Simulation summary

Within OFR2, tetragonal Y5RuIr4 [P4/mmm] (remark: doubtful) is found to have a density of states within about 0.2 eV of the Fermi energy of 0.514 states/eV per atom. Within HSE03, the (0001) surface of Mg3Zr4 [P63/m] (9.9 Å film) is found to have a density of states within about 0.2 eV of the Fermi energy of 0.881 states/eV per atom. trigonal Co5Pd [P-3m1] was studied in HISS (remark: doubtful: the cells may be in different spin or electronic states, so their differences needn't come from the stated change), where its density of states within about 0.2 eV of the Fermi energy equals 0.171 states/eV per atom, its spin polarization around the Fermi energy equals 20.04 % and its largest atomic spin magnetic moment equals 2.273 μB. Within DFT-HSE06, the (110) surface of CsFe2Se3 [Cmcm] (14.8 Å film) is found to have a density of states within about 0.2 eV of the Fermi energy of 0.253 states/eV per atom, a spin polarization around the Fermi energy of 99.53 % and a largest atomic spin magnetic moment of 2.639 μB. The (0 0 1) surface plane of orthorhombic TiV3 [Cmcm] (6.3 Å slab) was studied in vdW-DF-C09, where its density of states within about 0.2 eV of the Fermi energy equals 1.510 states/eV per atom. The (1 1 0) surface plane of cubic NbMo3 [Fm-3m] (4.5 Å slab) was studied in DFT-HSE06, where its density of states within about 0.2 eV of the Fermi energy equals 0.744 states/eV per atom. Within DFT-PBEsol, tetragonal Pt2CuZn [I4/mmm] is found to have a density of states within about 0.2 eV of the Fermi energy of 0.366 states/eV per atom, an average band velocity magnitude at E_F of 7.708 10⁵ m/s, a shear modulus (VRH average) of 68.58 GPa, a Hill-averaged Young's modulus of 185.9 GPa, an elastic stiffness c11 of 294.7 GPa and an elastic stiffness c12 of 175.5 GPa. Within vdW-DF3-opt1, the (0 0 1) surface plane of orthorhombic CaPdIn2 [Cmcm] (15.5 Å slab) is found to have a density of states within about 0.2 eV of the Fermi energy of 0.543 states/eV per atom. The (10-11) surface plane of rhombohedral La6Al7 [R-3m] (14.9 Å slab) was studied in DFT-HSE06, where its density of states within about 0.2 eV of the Fermi energy equals 0.663 states/eV per atom. A (11-20) thin film of Mg3Pd (around 12 angstroms thick, outermost magnesium swapped out for gold) was studied in DFT-r2SCAN (remark: doubtful), where its density of states within about 0.2 eV of the Fermi energy equals 0.341 states/eV per atom. Within vdW-DF-C09, the (10-11) surface plane of rhombohedral Ir4Rh [R-3m] (7.0 Å slab) is found to have a density of states within about 0.2 eV of the Fermi energy of 1.351 states/eV per atom. Within DFT-r2SCAN, the (0 0 1) surface plane of monoclinic Sc3Zr2Co2 [C2/m] (22.3 Å slab) is found to have a density of states within about 0.2 eV of the Fermi energy of 1.148 states/eV per atom. Within DFT-PBEsol, the (110) surface of La4Pd2Sn5 [C2/m] (8.6 Å film) is found to have a density of states within about 0.2 eV of the Fermi energy of 0.682 states/eV per atom. Within DFT-PBEsol, a (10-10) thin film of YZn2Ga (thickness t ≈ 7 Å (ordered-cell indices), Dy substitution at the outermost Y sites) is found to have a density of states within about 0.2 eV of the Fermi energy of 1.278 states/eV per atom, a spin polarization around the Fermi energy of -65.62 % and a largest atomic spin magnetic moment of 4.550 μB. The (11-20) surface of Ni2SnSb [P-6m2] (5.9 Å film) was studied in DFT-PBEsol, where its density of states within about 0.2 eV of the Fermi energy equals 0.541 states/eV per atom. The (1 0 0) surface plane of marcasite-type nickel diselenide (12.1 Å slab) was studied in MS-PBEl, where its density of states within about 0.2 eV of the Fermi energy equals 0.713 states/eV per atom.